Calculated properties

crystal	symmetry	case	theory	volume per atom [Å^3/atom]
potassium indium chloride (KInCl3)	R3	-	PET-OMAD-S (machine-learned potential)	30.7
vanadium palladium nickel germanide (VPdNi2Ge2)	P4mm	at 15 GPa	HISS	12.2
CaSbO2Cl	P21/m	-	r2SCAN	19.1
ordered Si1.5Ge0.5C3	Cm	-0.75% equibiaxial strain in (100)	PET-MAD-S 1.6 (machine-learned potential)	10.0
EuY2O4I	P4/mmm	-	MACE-MPA-0 (machine-learned potential)	18.7
CaHOBr	P63mc	-	PET-OMAD-S (machine-learned potential)	16.8
ordered PbSe0.5Te0.5	P-3m1	-	r2SCAN+rVV10+SOC	38.7
lutetium indium gallium nitride (Lu2In2GaN5)	R-3m	-	optB88-vdW	12.7
molybdenum arsenide (MoAs)	P-6m2	under uniaxial strain of -1% in the [0001] direction	r2SCAN	16.1
CuPtB2	I-4m2	at 4.5 GPa	PET-MAD-S 1.6 (machine-learned potential)	12.4
ordered Ba0.5Sr0.5SnN2	I-4	under uniaxial strain of +1% in the [110] direction	PBEsol	17.5
strontium tin oxide (Sr2SnO4)	Cmce	-	HSE06	14.8